Computed values

Compound; System; Functional; Remark; Result
interstitial H in amorphous In-Ga-Zn oxide (In:Ga:Zn = 4:1:1); 174-atom sample no. 1, Fermi level at the conduction band minimum, against ½H2; DD-PBE0; "a learned potential made the glass; not checked against measurements"; "lowest defect formation energy over all sites, charge state +1 -1.35 eV; E_form at the most stable site (q = -1, hydride only for q = -1) 0.76 eV"
an adatom of Ru on free-standing monolayer 2H-MoS2; -; HSE06; such sites, shapes and spins missed their lab check; "total spin magnetisation (q = +1) 3 Bohr magnetons; nearest-neighbour Ru–S distance in charge state +1 2.36 Å; height of ruthenium above the surface atomic plane of the 2D layer (charge state +1) 1.44 Å; Bader charge of Ru for the defect in charge state +1 0.60 e; total spin magnetisation (q = 0) 2 Bohr magnetons; nearest-neighbour Ru–S distance in charge state 0 2.26 Å"
Co substituting for Ni at the Σ3 (112)[1-10] symmetric tilt grain boundary in CsCl-type NiAl; 4.98 solute atoms per nm²; LDA + Landauer transport; "the same calculation in r2SCAN missed its lab check on pure metals' clean boundaries; the solute hardly binds there; the solute's site lies off the boundary plane; what a magnetic solute adds depends strongly on the functional; the functionals differ on the solute's moment; may not be converged; its magnetic state is unsure"; "solute-induced increase in specific grain boundary resistance 0.181 fΩ m²; specific resistance 0.454 fΩ m²; average reflection probability R 32.3 %; areal Landauer conductance 0.7117 ×10¹⁵ S/m²"
sinoite (disilicon dinitride oxide); complex of a fluorine atom occupying an oxygen lattice site and a hydrogen interstitial defect, charge -1, spin 1/2, about Cs symmetry, nucleus: F with 2 Si at 1.90 to 1.94 Å, part of the defect, 1.9 Å from the atom with the most spin; DD-PBE0 on HSE06 geometries; this charge is never the stable one; "¹⁹F isotropic hyperfine interaction A_iso 299 MHz; ¹⁹F axial hyperfine parameter (A∥ − a_iso)/2 130 MHz; ∫(ρ↑ − ρ↓) dV over the atom's Voronoi cell 0.074 electrons"
aqueous cleavage of the Si-H bond of Si(BH3⁻)(SiH3)(OH)-H (a cluster model of silicon with boron) by water; 3 further explicit waters, in pure water, direct path with no adduct; r²SCAN-D4/SMD//B3LYP-D4; this method missed its lab check; "Gibbs energy change ΔG for forming the prereaction complex from the separated reactants at 25 °C 13.5 kJ mol⁻¹; transition-state Gibbs energy with respect to the separated reactants at 25 °C (Si-O bond forming, Si-H bond breaking, 3 hydrogen transfers) 126.0 kJ mol⁻¹; Gibbs free energy of the product complex relative to the separated reactants at 25 °C -64.3 kJ mol⁻¹"
amorphous Al2O3 with 7.2 OH/nm²; reaction OH* + BuCCH → C6H9* + H2O (BuCCH = 1-hexyne), 1.11 nm² cell; r²SCAN+rVV10; "this method missed its lab check on barriers; includes a surface proton's move; one patch of a glass that a learned potential made; the slab has a lower form"; reaction barrier from the adsorbed state 1.17 eV
the gas-phase dissociative ionization e⁻ + SF2Br → SFBr + F⁺ + 2 e⁻; -; PBE0-D3(BJ)//ωB97X-D3(BJ); not checked against measurements; thermodynamic threshold (T = 0 K) 19.63 eV
fluorinated m-ZrO2(-111) with 18.0 F/nm²; "ligand transfer F* + BCl3 → Cl* + BFCl2, which hands Cl to a top Zr atom (originally bonded to 5 F and 3 O; already with 2 Cl in place of as many F), 1.33 nm² cell"; HSE06-D3(BJ)//r²SCAN+rVV10; "r2SCAN+rVV10 missed its lab check on barriers; a surface atom is also pulled from its site; the starting surface has a lower form; the surface is metastable, as it has a lower form"; "energy barrier from the adsorbed state 0.91 eV; TS energy relative to separated reactants 0.33 eV; reverse reaction barrier with the products still adsorbed 0.69 eV; overall barrier including desorption (largest rise from any state to a later one) 0.91 eV"